Computed values

At the r²SCAN level, a neutral Br vacancy (site 2 of 2) in ordered Cs0.5Na0.5PbBr3 (space group R3) (30-atom supercell) shows a net magnetic moment of the simulation cell (spin only) of 1 μB and a maximum spin magnetic moment on a single atom of 0.348 μB. At the HISS level, a (1 0 0)-oriented MgN4WZn2 surface (space group I-42m) (thickness t = 9.4 Å) shows a CBM depth below vacuum of 5.09 eV.